the reaction SiBr3Cl* → SiBr2Cl* + Br* on Si-terminated tetragonal MoSi2(112) was studied in rev-vdW-DF2 (remark: this method missed its lab check), where its activation barrier relative to the adsorbed reactant equals 0.41 eV and its apparent activation barrier, referenced to the gas-phase reactant equals -0.12 eV.